* orthorhombic LaNi₂In (Pmma), Hg incorporated on the In sublattice (Hg_{In}), 1-in-8 replacement: LDA electronic DOS in a window of about ±0.4 eV centered on the Fermi energy 0.696 states/eV per atom
* orthorhombic K₂LiAlP₂ (Ibam): r2SCAN conduction-band effective mass 0.55 m₀
* monoclinic YRh₂NiB (P2/m), Ga incorporated on the B sublattice (Ga_{B}), 1-in-6 replacement: SOGGA electronic DOS in a window of about ±0.4 eV centered on the Fermi energy 0.193 states/eV per atom
* monoclinic V₆C₅(110) surface (C2/m), thickness t = 4.2 Å: HSE06 (remark: doubtful: it includes the strain energy of another functional's geometry) surface energy γ 3.16 J/m²
* CuSO4 (P-42c), (101) surface, 3.9 Å film: r2SCAN E_vac − E_VBM 7.52 eV
* monoclinic FeCo₃Pt₄Ni₆ (Pm): EAM (force field) bulk modulus B0 179 GPa
* tetragonal BaIrRhP₂ (I4̄m2): HSE06 electronic DOS in a window of about ±0.4 eV centered on the Fermi energy 0.390 states/eV per atom
* tetragonal YFe₄As₂(100) surface (P4₂/mnm), thickness t = 7.1 Å: HISS electronic DOS in a window of about ±0.2 eV centered on the Fermi energy 0.208 states/eV per atom, spin polarization near EF -10.84 %, largest on-site spin moment 3.026 μB
* MgHfAs2 (R-3m), (11-20) surface, 5.7 Å film: r2SCAN work function φ 4.38 eV
* pseudobrookite Sc₂TiO₅(001) surface, thickness t = 20.0 Å: PBEsol EA 4.19 eV
* orthorhombic BaZnGa(010) surface (Pnma), thickness t = 9.7 Å: vdW-DF-cx work function φ 1.78 eV
* o-silicon diphosphide (Pnma): rVV10 conduction-band effective mass 0.33 m₀
* tetragonal Hf₃TaRh₂(110) surface (P4/mmm), thickness t = 9.2 Å: optB88-vdW (remark: doubtful: it includes the strain energy of another functional's geometry) surface energy γ 2.09 J/m²
* orthorhombic cesium lead iodide dibromide (Pmn2₁): r2SCAN conduction-band effective mass 0.70 m₀
* triclinic H₃CdSI₃ (P1), two-dimensional (2D) nanosheet, 1-layer: HISS (remark: doubtful) EA 2.51 eV
* tetragonal MnIr₂Co (I4̄m2): MACE-MPA-0 (machine-learned potential) minimum optical phonon frequency ω_min at the Γ point (imaginary modes negative) 113.8 cm⁻¹